First-principles data

compound & symmetry & case & functional & result \\
\hline
AuIN$_2$Sr$_4$ & R$\bar{3}$m, rhombohedral & neutral Au vacancy (VAu), supercell size: 32 atoms, reference: pure elements & PET-OMat-S (machine-learned potential) & E$_{form}$ 0.72 eV \\
VNbTa$_{2}$Zr$_{4}$Ge$_{4}$ & C2/m & - & PET-OMAD-S (machine-learned potential) & polycrystalline shear modulus in the Voigt-Reuss-Hill approximation 61.87 GPa; VRH Young's modulus 161.9 GPa; highest Gamma-point phonon wavenumber of the calculated cell 278.0 cm^-1; alloy formation enthalpy from the Immm parent compounds Zr$_{2}$TaNbGe$_{2}$ and Zr$_{2}$TaVGe$_{2}$ 10.11 meV per atom; Poisson's ratio (Voigt–Reuss–Hill average) 0.309; aggregate compressional wave velocity V$_{P}$ 4.970 km/s \\